[DFT-PBEsol] CaZrO3 (#167) (remark: without LO-TO splitting): highest optical phonon frequency at Γ = 784 cm-1
[PET-OMat-S (machine-learned potential)] Pd2Tl3 (#164), ε_biax = -1.6% in the (10-10) plane (remark: without LO-TO splitting): highest optical phonon frequency at Γ = 148 cm-1
[DFT-HSE06] ordered SrHf0.5Zr0.5P2 (#10) (remark: without LO-TO splitting): highest optical phonon frequency at Γ = 328 cm-1
[DFT (LDA)] AgCuHgSnTe4 (#82) (remark: without LO-TO splitting): highest optical phonon frequency at Γ = 185 cm-1
[DFT-r2SCAN] W2IrRu (#139), at the lattice parameters of W2IrCo (remark: without LO-TO splitting): highest optical phonon frequency at Γ = 238 cm-1
[DFT-PBEsol] HfO2 (P42/nmc), +3% uniaxial strain along [001] (remark: without LO-TO splitting): highest optical phonon frequency at Γ = 679 cm-1 [experiment: unstrained HfO2 (monoclinic, P21/c): highest zone-centre phonon 774 cm⁻¹ (highest Raman-active mode, Raman spectroscopy)]
[DFT-PBEsol] LiBa2AgP2 (P-6m2) (remark: without LO-TO splitting): highest optical phonon frequency at Γ = 369 cm-1
[DFT-r2SCAN] Cs2Te (Fm-3m) (remark: without LO-TO splitting): highest optical phonon frequency at Γ = 73 cm-1